Within r2SCAN meta-GGA, CeNi₉Si₄ (I4/mcm) is found to have a mean Bader charge (Ce) of 1.63 e, a mean Bader charge (Ni) of -0.32 e and a mean Bader charge (Si) of 0.31 e.
TiVCAs (P6̄m2) was studied in r2SCAN meta-GGA, where its mean Bader charge (Ti) equals 1.58 e, its mean Bader charge (V) equals 1.35 e, its mean Bader charge (C) equals -1.88 e and its mean Bader charge (As) equals -1.05 e.